DFT results

Crystal, Space group, Theory, Remark, E_form [eV per atom]
Ca6SnS8, No. 225, HSE, -, -1.9
LaPdIn2Si, Imm2, PET-OMat-S (machine-learned potential), -, -0.5
InZrTe, No. 129, r²SCAN+SOC, -, -0.4
ScPd2Ag, No. 123, RPA@r²SCAN, -, -0.7
Rh2Bi2SeS, No. 4, HSE, -, -0.6
KNa2TlCl4, No. 10, HSE, -, -1.7
LiMn3S4F2, No. 164, MS-B86bl, doubtful: it includes the strain energy of another functional's geometry, -1.2
Sr3Sc2O5Te, No. 123, N12, -, -2.8
L10 PtPd, -, RPA@PBEsol, doubtful: it includes the strain energy of another functional's geometry, 0.0
NaLa2RuO6, No. 12, LAK, not the ground state; doubtful: it includes the strain energy of another functional's geometry, -2.7
Heusler TiCu2In, No. 225, GGA-PBEsol, -, -0.2
In3GaS2Se4, P1, GGA-PBEsol, -, -0.5